DFT results

With r²SCAN ΔSCF on r²SCAN+rVV10 geometries, we obtain for a surface Al atom (bonded to 3 N, and to F of the adsorbate; 1.8 Å below the adsorbate-free surface's top heavy atom; one of 2 alike) beside intact adsorbed WF6 on AlN (0001) face with adsorbed fluorine (F/top-layer Al atomic ratio = 0.75) (coverage 1.00 per nm²) (remark: its lab check passed, but had no case like this; the slab has an unscreened polarization field; the slab's own field lowers the top's lines by roughly 0.55 eV against the substrate's; its calibration, in a metal, may not carry over; a bond of the surface opens) a core-level Al 2p3/2 binding energy (from the vacuum level of the adsorbate-free surface, calibrated to one measured line) of 80.54 eV. With PBEsol ΔSCF on r²SCAN+rVV10 geometries, we obtain for a surface Al atom (bonded to 4 O, and to N of the adsorbate; 1.6 Å below the adsorbate-free surface's top heavy atom) beside intact adsorbed pyridine on hydroxylated α-Al2O3(0001), with 5.1 terminal OH and 5.1 bridging OH per nm² (coverage 0.73 per nm²) (remark: its calibration, in a metal, may not carry over; a bond of the surface opens) a core-level Al 2p3/2 binding energy (from the vacuum level of the adsorbate-free surface, calibrated to one measured line) of 79.86 eV. With PBEsol ΔSCF on r²SCAN+rVV10 geometries, we obtain for a surface Al atom (bonded to H and 9 Al; 0.2 Å above the adsorbate-free surface's top heavy atom) beside the adsorbed product of the step NH2* → NH* + H* (earlier: NH2 is adsorbed alone) on bare Al(111) surface (coverage 0.91 per nm²) (remark: its lab check passed, but had no case like this; the product may have lower forms) a core-level Al 2p3/2 binding energy (from the Fermi level, calibrated to one measured line) of 72.48 eV and a core-level Al 2p3/2 binding-energy shift (relative to the substrate's own line) of -0.16 eV.